Computed values

Sr5CaZn6 in Cmmm, (010) surface, 8.0 Å film
functional: hybrid DFT (HSE06)
remark: doubtful: it includes the strain energy of another functional's geometry
surface energy: 0.6 J/m²

Zr<sub>3</sub>Ge<sub>2</sub> in P4/mbm, neutral Zr vacancy (4-fold site), in the zirconium-rich limit, using a cell of 30 atoms
functional: hybrid DFT (HSE06)
remark: doubtful: it includes the strain energy of another functional's geometry
formation energy: 3.3 eV

KRhTe<sub>2</sub> in P-3m1
functional: PET-OMAD-S (machine-learned potential)
remark: without LO-TO splitting
highest zone-center phonon frequency: 195 cm⁻¹

Ca<sub>2</sub>SnO<sub>4</sub> in Pbam, Te-for-Sn substitution, sublattice concentration 1/8
functional: hybrid DFT (HSE06)
calculated widest gap near the Fermi level: 2.563 eV
calculated gap between filled and empty levels: 2.563 eV
measured: undoped Ca2SnO4 (Pbam): band gap = 5.05 eV

monoclinic ZrO<sub>2</sub> in P2<sub>1</sub>/c, Mo-for-Zr substitution, sublattice concentration 1/8
functional: DFT (r2SCAN)
lattice constant a: 5.142 Å
lattice constant b: 5.204 Å
lattice constant c: 5.308 Å
mean distance from the doped site to its 7 nearest neighbours: 2.114 Å
change in volume per atom: -1.209 %

In<sub>3</sub>Se<sub>4</sub>, ultrathin sheet
functional: DFT (r2SCAN)
lattice constant a: 4.013 Å
height between the outermost atoms: 9.764 Å

Sc3Ni2Ga in P4/mmm
functional: hybrid DFT (HSE06)
density of states within about 0.2 eV of the Fermi level: 0.451 states/eV per atom

Ag<sub>2</sub>Cr<sub>3</sub>TaS<sub>8</sub> in P2/m, neutral H in an interstitial position, relative to the pure elements, supercell of 28 atoms
functional: DFT (r2SCAN)
remark: not the ground state
formation energy: 2.2 eV

NiC<sub>2</sub>N<sub>2</sub>S<sub>2</sub> in C2/m, Ga-for-Ni substitution, sublattice concentration 1/4
functional: DFT (LDA)
net spin moment of the cell: 5.002 μB
largest spin moment on one atom: 1.128 μB

ScFeAl in Amm2, neutral Sc antisite on the Al site (next to 2 Al, 4 Fe and 6 Sc), 36-atom simulation cell
functional: DFT (r2SCAN)
density of states within about 0.4 eV of the Fermi level: 0.672 states/eV per atom
spin polarisation near the Fermi level: -27.86 %
net spin moment of the cell: 19.43 μB
largest spin moment on one atom: 2.529 μB

Ti<sub>2</sub>TaFe in P4/mmm, (110) face, 6.3 Å thick
functional: BEEF-vdW
density of states within about 0.2 eV of the Fermi level: 0.916 states/eV per atom

CrVO4-type AlPO<sub>4</sub>
functional: DFT (LDA)
calculated widest gap near the Fermi level: 5.174 eV
calculated gap between filled and empty levels: 5.174 eV
measured: AlPO4 (phase not stated): optical gap = 8.1 eV

Ti<sub>4</sub>AuSbN<sub>2</sub> in P-6m2, Pb-for-Sb substitution, sublattice concentration 1/4
functional: DFT (r2SCAN)
substitution energy: 0.4 eV

Sc<sub>8</sub>As<sub>3</sub>PSe<sub>4</sub> in R-3m, B-for-Se substitution (site 1 of 2), sublattice concentration 1/8
functional: DFT (r2SCAN)
substitution energy: 3.3 eV

SnPo in F-43m, (110) face, 10.2 Å thick
functional: hybrid DFT (HSE06)
calculated band gap: 1.0 eV

AgTlSn<sub>2</sub>Cl<sub>6</sub> in P1, Pb-for-Sn substitution (3-fold site), sublattice concentration 1/6
functional: OFR2
calculated widest gap near the Fermi level: 2.622 eV
calculated gap between filled and empty levels: 2.622 eV